Simulation summary

crystal & system & theory & remark & result \\
\hline
In-Ga-Zn oxide (amorphous, 1:3:6 metal atomic ratio) & O atom (bonded to 2 Ga and 2 Zn; 3.73 Å from the defect) at an O vacancy with one H 3.7 Å away (charge -1; as H on metal; the missing O was bonded to 1 Ga and 3 Zn; the metals nearest to the vacant site are Ga at 1.3 Å, Ga at 1.7 Å, Zn at 2.3 Å, Zn at 3.3 Å and Zn at 3.4 Å) & HSE06 on r²SCAN geometries & such values missed their lab check; a learned potential made the glass; metals trap two of the electrons, and in HSE06 such forms are almost never as stable as charge +1 & quadrupole coupling C_Q of ¹⁷O 3.17 MHz \\
In-Ga-Zn oxide (amorphous, 1:2:1 metal atomic ratio) & O atom (bonded to 1 In and 2 Ga; 3.13 Å from the defect) at an O vacancy (charge +2; the missing O was bonded to 1 In, 1 Ga and 1 Zn; nearest metals Zn at 2.4 Å, Ga at 2.8 Å, In at 2.9 Å, Ga at 3.1 Å and Ga at 3.2 Å) & DFT (r2SCAN) & such values missed their lab check; a learned potential made the glass & quadrupole coupling C_Q of ¹⁷O 6.37 MHz; field-gradient asymmetry η 0.11 \\